formula	space group	case	functional	remark	smallest-magnitude principal value of the ²⁹Si hyperfine tensor [MHz]	²⁹Si A-tensor principal component of second-largest magnitude [MHz]	²⁹Si principal hyperfine coupling constant of largest magnitude [MHz]
diamond cubic silicon	Fd-3m	Cl_{Si} center, charge 0, spin 1/2, about C1 symmetry, nucleus: Si with 3 Si at 2.30 to 2.31 Å, 4.35 Å from the atom with the most spin	HSE	may be spin-contaminated; rough, as it's sensitive to the k-mesh; the isotropic part lacks core polarization	-123	-124	-282
alpha-quartz silica	-	C_{O}–S_{O} pair, charge +1, spin 1/2, about C1 symmetry, nucleus: Si with 3 O at 1.60 to 1.64 Å and 1 C at 1.86 Å, 1.86 Å from the atom with the most spin	HSE	the isotropic part lacks core polarization	28.5	33.8	36.8
4H-silicon carbide	-	complex of Si-site Mg and Si-site vanadium, 4H polytype, charge -2, spin 1/2, on the quasi-cubic site of Si and the quasi-cubic site of Si, about C1 symmetry, nucleus: Si with 4 C at 1.81 to 1.91 Å, 3.1 Å from the atom with the most spin	HSE	the isotropic part lacks core polarization	-22.4	-22.9	-26.6